Calculated properties

GGA-PBEsol run on Al4NP2As [Pmm2] (remark: without LO-TO splitting) finished: highest optical phonon frequency at Γ = 514 cm⁻¹
PET-OMAD-S (machine-learned potential) run on Rb2TaSCl5 [I4mm] (remark: without LO-TO splitting) finished: highest optical phonon frequency at Γ = 457 cm⁻¹
HSE run on Cu3Au2Sn [C2/m], -3% biaxial strain in the (010) plane (remark: without LO-TO splitting) finished: highest optical phonon frequency at Γ = 178 cm⁻¹
GGA-PBEsol run on GeSi9C2 [Pmm2], +2.4% uniaxial strain along [100] (remark: without LO-TO splitting) finished: highest optical phonon frequency at Γ = 594 cm⁻¹